DFT results

We ran transition-state theory on HSE06-D3(BJ)//r2SCAN+rVV10 with a ωB97M-V cluster correction on the etch step (*Si)2(*SiF)Si• + SF6(g) → (*Si)2(*SiF)SiF + SF5(g) (the dangling bond taking F from SF6) on Si(100)-(2×1), with one F on each dimer atom (1.18 nm² cell) (remark: r2SCAN+rVV10 missed its lab check on barriers; semilocal DFT tends to lower or remove radicals' barriers) and found that its common logarithm of the reaction frequency per free site in s⁻¹ at 25 °C, gas supplied at 1 Torr is -7.0, its common logarithm of the reaction frequency per free site in s⁻¹ at 250 °C, gas supplied at 1 Torr is -2.4, its common logarithm of the reaction frequency per free site in s⁻¹ at 600 °C, gas supplied at 1 Torr is 0.2, its common logarithm of the elementary-step rate constant in s⁻¹ at 25 °C, referenced to the adsorbed state is 0.3 and its common logarithm of the elementary-step rate constant in s⁻¹ at 250 °C, referenced to the adsorbed state is 6.0.